Calculated properties

Calculations on a surface Co atom (bonded to 9 Co, and to N of the adsorbate; 0.1 Å above the adsorbate-free surface's top heavy atom; one of 3 alike) beside the adsorbed product of the step Ti(NMe2)4 → Ti(NMe2)3* + NMe2* on bare Co(0001) (coverage 1.19 per nm²) with r2SCAN ΔSCF on r2SCAN+rVV10 geometries (remark: its lab check passed, but had no case like this; its calibration, in a metal, may not carry over; the product may have lower forms; about the mean of a spin-split line) yield a BE(Co 2p3/2) relative to the Fermi edge with single-line experimental calibration of 778.36 eV.